the gas-phase reaction Rh(MeCp)(chd) + NH3 → Rh(NH2)(chd) + MeCpH (chd: 1,3-cyclohexadiene) was studied in PBE0-D3(BJ) (remark: not checked against measurements), where its enthalpy of reaction at 298 K equals 199.1 kJ mol⁻¹ and its entropy of reaction at 298 K and 1 bar equals 47 J/(mol K).

A Zn atom (bonded to 4 O; 3.71 Å from the defect) at an O vacancy holding one H (charge +1; as H on metal; the missing O was bonded to 3 In and 1 Ga; nearest metals In at 2.0 Å, In at 2.2 Å, In at 2.3 Å, Ga at 2.8 Å and Zn at 3.2 Å) in a-In–Ga–Zn–O with cation ratio In:Ga:Zn = 3:1:2 was studied in HSE06 on r²SCAN geometries (remark: such values missed their lab check; a learned potential made the glass), where its ⁶⁷Zn quadrupole coupling C_Q (eQV_zz/h) equals 32.7 MHz.

a substrate-free ZrO2 film 4 cation layers thick, cut parallel to the (010) plane of the antipolar Pbca crystal (10.1 x 5.3 x 5.1 Å reference cell for hkl, uncovered surfaces) was studied in r²SCAN+rVV10 (remark: not checked against measurements), where its tensile surface stress along the 5.08 Å in-plane lattice vector (compression negative) equals -2.21 N/m, its transverse surface stress (90° to the 5.08 Å cell axis, tensile > 0) equals -4.42 N/m and its surface shear stress magnitude along the 5.08 Å cell vector equals 0.00 N/m.

Ru2MgSc3 in P4/mmm ((111) surface orientation, in-plane transport direction orthogonal to [1-10], no grain boundaries, purely diffuse surface scattering) was studied in r²SCAN + a Boltzmann size-effect model (remark: not checked against measurements; its bulk resistivity comes from a calculation that missed its lab check), where its square-wire resistivity at 295 K and 5 nm linewidth equals 24.3 uOhm cm, its square-wire resistivity at 295 K and 10 nm linewidth equals 17.3 uOhm cm and its square-wire resistivity at 295 K and 20 nm linewidth equals 13.8 uOhm cm.

the gas-phase oxygen atom transfer reaction CuCl + N2O → CuOCl + N2 was studied in ωB97M-V//ωB97X-D3(BJ) (remark: this method missed its lab check on transition metals' reaction enthalpies), where its ΔH_rxn at 298 K equals -24.7 kJ mol⁻¹, its Gibbs free energy of reaction at 100 °C and 1 bar equals -29.8 kJ mol⁻¹, its Gibbs free energy of reaction at 200 °C and 1 bar equals -31.2 kJ mol⁻¹, its Gibbs free energy of reaction at 300 °C and 1 bar equals -32.7 kJ mol⁻¹ and its Gibbs free energy of reaction at 400 °C and 1 bar equals -34.2 kJ mol⁻¹.

A surface Hf atom (bonded to 6 O, and to O of the adsorbate; 1.8 Å below the adsorbate-free surface's top heavy atom; one of 2 alike) beside reacted acetylacetone (enol) (split into C5H7O2 (on Hf) and H (on O)) on hydroxylated monoclinic HfO2(-111), with 2.3 terminal OH and 2.3 bridging OH per nm² (coverage 0.76 per nm²) was studied in r²SCAN ΔSCF on r²SCAN+rVV10 geometries (remark: its lab check passed, but had no case like this; its calibration, in a metal, may not carry over; other products may be lower; less sure for a transition metal in a compound), where its Hf 4f7/2 binding energy (referenced to the vacuum level of the adsorbate-free surface, calibrated to one measured line) equals 21.45 eV.

Within r²SCAN, an O atom (bonded to 2 In, 1 Ga and 1 Zn; 3.65 Å from the defect) at an O vacancy holding one H (charge -1; as H on metal; the missing O was bonded to 1 In and 2 Ga; nearest metals Ga at 1.5 Å, Zn at 1.6 Å, Zn at 2.3 Å, Ga at 2.5 Å and Ga at 3.0 Å) in amorphous form of InGaZnO4 (remark: such values missed their lab check; a learned potential made the glass; metals trap two of the electrons, and in HSE06 such forms are almost never as stable as charge +1) is found to have a ¹⁷O QCC (C_Q) of -1.19 MHz and a ηQ of 0.51.

Within transition-state theory on rev-vdW-DF2//r²SCAN+rVV10, bis(ethylcyclopentadienyl)ruthenium adsorbed on a full inhibitor layer of hexamethyldisilazane (bound by SiMe3(NHSiMe3) → Si2C6H18N* + ½ H2; 1.7 per nm²) on bare TiN(100) slab (A = 1.78 nm² per cell) (remark: not checked against measurements; its electronic state is in doubt; with estimated vibrations) is found to have an Arrhenius activation energy for molecular desorption (250 °C) of 0.78 eV, a log10 k_des (k_des in s⁻¹) for desorption of the intact molecule at 150 °C of 8.9, a log10 k_des (k_des in s⁻¹) for desorption of the intact molecule at 250 °C of 10.7 and a log10 k_des (k_des in s⁻¹) for desorption of the intact molecule at 350 °C of 11.9.

the reaction MoO2Br2* + Si* → MoO2Br* + SiBr* on Si-terminated tetragonal MoSi2(112) precovered with 12.1 O per nm² (in-plane cell area 1.24 nm²) was studied in optB88-vdW//rev-vdW-DF2 (remark: the same calculation in rev-vdW-DF2 missed its lab check on clean surfaces' barriers; the layer has a lower arrangement that the search missed; the barrier may be too high, as the path starts above the reactants' lowest state; the saddle has no imaginary mode on a rigid slab; the surface itself rearranges; the layer rearranges into a higher form than its reference, and a lower one may exist; may include a further rebuilding of the surface; the clean surface was searched harder than the layer; it binds differently on the clean surface), where its transition-state energy relative to that on the clean surface, both referenced to the gas phase equals 4.63 eV.

Within ωB97M-V/SMD//B3LYP-D4, the Ge–H cleavage reaction of GeH3-H with HF2⁻ in water (3 extra explicit H2O, [etchant] = 1 M, direct route, no adduct) (remark: this method missed its lab check; the change with temperature is unreliable; ωB97M-V's barriers for Ge and SiGe are far above those from measured etch rates) is found to have a largest free energy barrier at 80 °C measured from the reactants or any preceding minimum of 135.8 kJ mol⁻¹ and a log10 of the Eyring rate constant per bond (s⁻¹) at 80 °C and 1 M etchant of -7.2.

a van der Waals heterostructure of monolayer ZrSe2 on polar monolayer In2S3 (α-In2Se3 structure) (1×1/1×1 stacking, polar layer strained to match, polarization pointing toward ZrSe2 on its tetrahedral side) was studied in rev-vdW-DF2 (remark: not checked against measurements), where its VBM relative to the vacuum level above equals -5.552 eV and its conduction band minimum relative to the top vacuum level equals -5.361 eV.

MgCuSn in F-43m (r2SCAN structure) was studied in r²SCAN + spin-orbit coupling + Boltzmann transport with a constant mean free path (remark: not checked against measurements), where its transverse ordinary magnetoresistance Δρ/ρ0 (three-axis mean, B × mean free path = 100 T·nm) equals 0.62 %, its transverse ordinary magnetoresistance Δρ/ρ0 (three-axis mean, B × mean free path = 1000 T·nm) equals 21 %, its longitudinal orbital MR (three-axis average, field × mean free path = 100 T nm) equals 0.61 % and its longitudinal orbital MR (three-axis average, field × mean free path = 1000 T nm) equals 17 %.

Within HSE06-D3(BJ)//r²SCAN+rVV10, the reaction Hf* + 4 F* + 3 HI(g) → Hf vacancy + HfFI3(g) + 3 HF(g) at a top Hf atom (originally bonded to 6 F) on HfF4(100) (1.52 nm² cell) (remark: r2SCAN+rVV10 missed its lab check on which materials etch) is found to have an overall ΔE per removed atom of 3.88 eV.

Within B2GP-PLYP-D3(BJ)//ωB97X-D3(BJ), the gas-phase dissociative electron attachment e⁻ + YCl3(OMe2) → YCl2(OMe2) + Cl⁻ (remark: not checked against measurements) is found to have a thermochemical threshold at 0 K of 2.15 eV.

Within optB88-vdW//rev-vdW-DF2, the decomposition of surface-bound SiCl2N(CH3)2 to surface-bound N(CH3)2 and SiCl2 on silicon-terminated TaSi2(10-12) (remark: not checked against measurements) is found to have a reaction energy relative to isolated adsorbed species, without coadsorbate interactions of 0.31 eV.

Within r²SCAN+rVV10//rev-vdW-DF2, Cp ligand loss from Al(CH3CH(CH2)CH3)2(Cp)* to give Al(CH3CH(CH2)CH3)2* and adsorbed Cp on the Al/Ir-terminated (110) surface of IrAl (remark: this method puts whole depositions too far uphill) is found to have a reaction energy relative to isolated adsorbed species, without coadsorbate interactions of 0.18 eV.